* Si5Sn3Y4 (C2): r2SCAN lattice constant a 5.666 Å, lattice constant b 17.28 Å, lattice constant c 5.645 Å, density 5.122 g/cm³, mean distance to the nearest neighbour 2.650 Å, β of the conventional cell 90.99 °
* AgCd2GaS4 (I-42m): HSE06 lattice constant a 5.840 Å, lattice constant c 11.10 Å, density 4.656 g/cm³, mean distance to the nearest neighbour 2.391 Å [measured: AgCd2GaS4 (orthorhombic, Pmn21): density 4.726 g/cm³ (X-ray density)]
* Al4Ga3InSe8 (P3m1): HSE06+D3 lattice constant a 3.778 Å, lattice constant c 33.44 Å, density 4.273 g/cm³, mean distance to the nearest neighbour 2.474 Å
* TiCoPtAl (Pmma), +1.5% uniaxial strain along [010]: r2SCAN lattice constant a 5.451 Å, lattice constant b 3.734 Å, lattice constant c 5.419 Å, density 9.901 g/cm³, mean distance to the nearest neighbour 2.561 Å, shortest distance from Pt to its first shell of neighbours 2.575 Å